Simulation summary

| Formula | Space group | Case | Method | Remark | Result |
|---|---|---|---|---|---|
| BiAsSe3 | - | neutral Se vacancy (next to 3 Bi) in a sheet, 45-atom supercell | PBEsol | doubtful | ionization potential 5.35 eV |
| Rh3Co7(110) surface | Amm2 | d_slab = 3.9 Å | HISS | doubtful: it includes the strain energy of another functional's geometry | surface energy per unit area 1.58 J m-2 |
| CsO3Cl(11-20) surface | R3m | d_slab = 12.7 Å | HSE06@PBE | - | ionization potential 7.38 eV |
| Zr4CuP | P4/mcc | - | HISS | - | DOS near EF (about ±0.4 eV) 0.655 states/eV per atom |
| Fe6Pd8CoNi | Cmmm | - | HSE06 | - | magnetic moment per atom 1.60 Bohr magnetons per atom |
| D03-ordered Fe3Al | - | Ge-for-Al substitution, 1 in every 8 substituted | PET-OMat-S (machine-learned potential) | - | substitution energy E_sub 0.25 eV |
| Ba3CaAu | R-3m | Na substituting for Ca, 1 in 7 | HSE06 | - | DOS near EF (about ±0.4 eV) 1.006 states/eV per atom |
| Ca2HfZrSb4 | P2/m | Se substituting for Sb (next to 3 Ca, 1 Hf and 2 Zr), 1 in 16 | r²SCAN | - | unit-cell parameter a 7.278 Å; unit-cell parameter b 4.200 Å; cell length c 7.664 Å; average nearest-neighbor distance at the 6-coordinate dopant site 2.996 Å; relative change in volume per atom -1.307 % |
| MgY3Ir2RhZn2(010) surface | Amm2 | d_slab = 6.2 Å | HSE06 | - | computed bandgap energy 0.00 eV |
| Li2Ga2Se3S | C2 | - | r²SCAN | - | electron effective mass m* 0.30 m_e |
| Ca2RhF8(001) surface | C2/m | d_slab = 4.2 Å | HSE06 | - | mean distance to the closest neighbouring atom 1.988 Å; height difference between the highest and lowest nuclei in the film 3.154 Å; minimum interatomic distance 1.875 Å |
| Ti3IrRh2 | P4/mmm | - | MACE-MPA-0 (machine-learned potential) | - | Hill shear modulus 54.87 GPa; Young's modulus (Voigt–Reuss–Hill average) 150.5 GPa; elastic stiffness constant C11 286.2 GPa; elastic stiffness constant C12 122.8 GPa; elastic stiffness constant C13 163.8 GPa; elastic stiffness constant C33 285.5 GPa |